Formula, System, Theory, Remark, Initial-state oxygen 1s core-electron binding energy minus its mean value in the film without defects [eV], Initial-state chemical shift of the O 1s XPS binding energy from the same atom's defect-free value [eV]
amorphous InGaZnO4 of low density (5.24 g/cm³), "O atom (bonded to 2 In and 2 Zn; 3.16 Å from the defect) at an O vacancy (charge 0; the missing O was bonded to 2 Ga and 1 Zn; nearest metals Ga at 1.4 Å, Ga at 1.6 Å, Zn at 2.2 Å, Ga at 3.3 Å and In at 3.3 Å)", r²SCAN, not checked against measurements; a learned potential made the glass; with the core hole its sign may differ, 0.18, 0.22